Computed values

alpha-P3N5 [C2/c, #15], tin-for-phosphorus substitution (Sn_{P}) (site 1 of 2), 1 in every 12 substituted / DFT (PBEsol) (remark: doubtful: the moment doesn't fit the electron count, so bands are partly filled on this k-mesh) / net spin moment of the cell: 0.728 μB / largest spin moment on one atom: 0.094 μB
Rb3NaBe2F8 (rubidium sodium beryllium fluoride) [P-3m1, #164], neutral missing rubidium atom (V_{Rb}) (12-fold site), 28-atom supercell / r2SCAN meta-GGA / net spin moment of the cell: 1 μB / largest spin moment on one atom: 0.185 μB
TiVO3 (titanium vanadium oxide) [R3c, #161], neutral missing oxygen atom (Va_{O}), 40-atom supercell / GAM / net spin moment of the cell: 0.000 μB / largest spin moment on one atom: 2.286 μB
GeSi5 [P-6m2, #187], arsenic-for-silicon substitution (As_{Si}) (site 2 of 5), 1 in every 40 substituted / WC (remark: doubtful) / net spin moment of the cell: 0.000 μB / largest spin moment on one atom: 0.000 μB
SrCaNI [P63mc], S substituting for I, 1 in 8 / PBEsol+SOC / net spin moment of the cell: 0.956 μB / largest spin moment on one atom: 0.206 μB / largest orbital moment on one atom, in size: 0.002 μB
PtSe2Br2, neutral selenium-on-bromine antisite (Se_{Br}) in a sheet, 20-atom supercell / TASK / net spin moment of the cell: 1 μB / largest spin moment on one atom: 0.570 μB
InGa7P2As6 [Cmm2, #35], neutral missing arsenic atom (V_{As}) (site 2 of 3), 32-atom supercell / optB88-vdW (remark: doubtful) / net spin moment of the cell: 0.401 μB / largest spin moment on one atom: 0.076 μB
PdF4 (palladium fluoride), cobalt-for-palladium substitution (Co_{Pd}) in a sheet, 1 in every 4 substituted / DFT (PBEsol) (remark: doubtful: the moment doesn't fit the electron count, so bands are partly filled on this k-mesh) / net spin moment of the cell: 2.015 μB / largest spin moment on one atom: 1.940 μB
MnSb2S4 [P-1, #2], phosphorus-for-sulfur substitution (P_{S}) (site 4 of 4), 1 in every 16 substituted / r2SCAN+rVV10 (remark: not the ground state) / net spin moment of the cell: 19 μB / largest spin moment on one atom: 4.428 μB
Tl2SiSe3 [P-1], I substituting for Se (site 3 of 3), 5.56% I / SOGGA (remark: doubtful) / net spin moment of the cell: 0.498 μB / largest spin moment on one atom: 0.050 μB
In3GaAl3N7 (indium gallium aluminum nitride) [R3m, #160], carbon-for-nitrogen substitution (C_{N}) (site 3 of 7), 1 in every 21 substituted / SOGGA (remark: doubtful: the moment doesn't fit the electron count, so bands are partly filled on this k-mesh) / net spin moment of the cell: 0.505 μB / largest spin moment on one atom: 0.070 μB
cubic Hf3N4, lithium-for-hafnium substitution (Li_{Hf}), 1 in every 12 substituted / r2SCAN+rVV10 (remark: doubtful) / net spin moment of the cell: 0.360 μB / largest spin moment on one atom: 0.058 μB
beta-Lu2Si2O7, silver-for-lutetium substitution (Ag_{Lu}), 1 in every 6 substituted / DFT (PBEsol) / net spin moment of the cell: 2 μB / largest spin moment on one atom: 0.746 μB
Cs5AuAs2 [R-3m], Ni substituting for Au, 1 in 4 / r2SCAN+rVV10 / net spin moment of the cell: 1 μB / largest spin moment on one atom: 0.752 μB
scheelite-type BaWO4 [I41/a, #88], bismuth-for-tungsten substitution (Bi_{W}), 1 in every 4 substituted / r2SCAN meta-GGA / net spin moment of the cell: 1 μB / largest spin moment on one atom: 0.281 μB
P2WO8, silicon-for-phosphorus substitution (Si_{P}) in a sheet, 1 in every 6 substituted / r2SCAN+rVV10 (remark: doubtful: the cell isn't fully relaxed) / net spin moment of the cell: 1 μB / largest spin moment on one atom: 0.632 μB
MoO3-II [P21/m, #11], silver-for-molybdenum substitution (Ag_{Mo}), 1 in every 8 substituted / r2SCAN+rVV10 / net spin moment of the cell: 3 μB / largest spin moment on one atom: 1.745 μB
MgMnO2 (magnesium manganese oxide) [C2/m, #12], neutral lithium interstitial (Li_{i}), 32-atom supercell / DFT (PBEsol) (remark: doubtful: the moment doesn't fit the electron count, so bands are partly filled on this k-mesh) / net spin moment of the cell: 0.550 μB / largest spin moment on one atom: 4.200 μB
Cd6Hg2PS7 [Amm2], close pair / r2SCAN meta-GGA (remark: doubtful: the moment doesn't fit the electron count, so bands are partly filled on this k-mesh) / net spin moment of the cell: 0.815 μB / largest spin moment on one atom: 0.179 μB
CaSnO3 [R-3], K substituting for Ca, 1 in 6 / r2SCAN meta-GGA / net spin moment of the cell: 1 μB / largest spin moment on one atom: 0.215 μB
Sr8AuP5 (strontium gold phosphide) [I-4, #82], selenium-for-phosphorus substitution (Se_{P}) (site 2 of 2), 1 in every 10 substituted / r2SCAN meta-GGA / net spin moment of the cell: 1 μB / largest spin moment on one atom: 0.132 μB
ordered Cs1.5Rb0.5Te [P-4m2, #115], neutral missing cesium atom (V_{Cs}) (site 2 of 3), 24-atom supercell / r2SCAN+D4 / net spin moment of the cell: 1 μB / largest spin moment on one atom: 0.159 μB
NaAuO2 [P21/m], neutral Au vacancy, 32-atom cell / DFT (PBEsol) / net spin moment of the cell: 2.993 μB / largest spin moment on one atom: 0.323 μB
orthorhombic ZnSiN2, copper-for-zinc substitution (Cu_{Zn}), 1 in every 8 substituted / OFR2 / net spin moment of the cell: 1 μB / largest spin moment on one atom: 0.501 μB
antifluorite Li2O, selenium-for-lithium substitution (Se_{Li}), 1 in every 16 substituted / BEEF-vdW / net spin moment of the cell: 1 μB / largest spin moment on one atom: 0.358 μB
1T-PtS2, rhenium-for-platinum substitution (Re_{Pt}), 1 in every 9 substituted / rev-vdW-DF2 / net spin moment of the cell: 2.967 μB / largest spin moment on one atom: 1.839 μB
GaNbO4 (gallium niobium oxide) [I-4, #82], germanium-for-gallium substitution (Ge_{Ga}), 1 in every 4 substituted / MGGAC / net spin moment of the cell: 1.002 μB / largest spin moment on one atom: 0.282 μB
AlN [Fm-3m], Se substituting for Al, 1 in 27 / DFT (PBEsol) (remark: doubtful) / net spin moment of the cell: 0.185 μB / largest spin moment on one atom: 0.051 μB
Ga3AlN4 [I-42m], neutral Ga vacancy (site 2 of 2), 32-atom cell / SOGGA (remark: doubtful: the moment doesn't fit the electron count, so bands are partly filled on this k-mesh) / net spin moment of the cell: 0.874 μB / largest spin moment on one atom: 0.145 μB
zircon-type ZrSiO4, arsenic-for-silicon substitution (As_{Si}), 1 in every 6 substituted / HLE17 / net spin moment of the cell: 0.999 μB / largest spin moment on one atom: 0.202 μB
VPd3 [Pm-3m], Mg substituting for Pd, 1 in 24 / HISS (remark: doubtful) / net spin moment of the cell: 22.27 μB
Sc2VAlO6 (scandium vanadium aluminum oxide) [R3, #146], nitrogen-for-oxygen substitution (N_{O}) (site 2 of 2), dopant: N, 4.17% / r2SCAN+D3(BJ)-ATM / net spin moment of the cell: 7 μB / largest spin moment on one atom: 1.571 μB